According to r²SCAN ΔSCF, S on P's site next to a vacancy of Ga in zinc-blende GaP in F-43m (charge -2, atom: S with 3 Ga at 2.35 Å, part of the defect) (remark: such values missed their lab check, which had only other elements; one k-point can split like atoms by about 0.3 eV) has a ΔEB(S 2p) relative to S_P (q = +1) of -1.44 eV, a S 2p initial-state CLS vs. S_P (q = +1) of -1.57 eV and a final-state contribution to the S 2p core-level shift relative to S on the P site in charge state +1 of 0.13 eV.
According to HSE06 ΔSCF on r²SCAN geometries, Se on S's site next to Se on S's site in 2H-MoS2 in P63/mmc (2H polytype, at the measured lattice, charge 0, atom: S with 3 Mo at 2.40 Å, 5.5 Å from the defect) (remark: such values missed their lab check, which had only other elements) has a S 2p core-level binding energy shift from the defect-free crystal of -0.04 eV.